Calculated properties

| formula | symmetry | system | theory | remark | result |
|---|---|---|---|---|---|
| FeF₃ (iron trifluoride) | #141 | substitutional lead on the iron site (PbFe), 1 in every 8 substituted | mBEEF | doubtful: it includes the strain energy of another functional's geometry | substitution energy 2.10 eV |
| Ti₃AlC (titanium aluminum carbide) | #166 | substitutional lead on the titanium site (PbTi), 1 in every 21 substituted | DFT (r2SCAN) | - | density of states within about 0.4 eV of the Fermi level 0.709 states/eV per atom |
| Ba₂AuSe (barium gold selenide) | #59 | - | DFT (LDA) | - | density of states within about 0.2 eV of the Fermi level 0.451 states/eV per atom |
| CdGa₂SnO₆ (cadmium gallium tin oxide) | #15 | (001) facet, t_film = 8.3 Å | MACE-MPA-0 (machine-learned potential) | - | surface energy 0.92 J/m² |
| Cr-Au-In compound CrAu₆In | #123 | neutral chromium-on-indium antisite defect (CrIn), 32-atom supercell, referenced to the pure elements | r2SCAN+rVV10 | not the ground state | formation energy 0.30 eV |
| Sr-Cu-Al compound Sr₂Cu₃Al₆ | #189 | - | PET-MAD-S 1.6 (machine-learned potential) | - | lowest optical phonon at the zone centre (negative if imaginary) 101.2 cm⁻¹ |
| Sn₂HfGeO₈ | #8 | neutral vacant oxygen site (VO) (site 6 of 8), 36 atoms/cell | r2SCAN+rVV10 | - | calculated gap between filled and empty levels 1.568 eV |
| HfTi4N5 | I4/mmm | Ta substituting for Hf, 1 in 5 | r2SCAN+SOC | doubtful: it includes the strain energy of another functional's geometry | substitution energy 1.39 eV |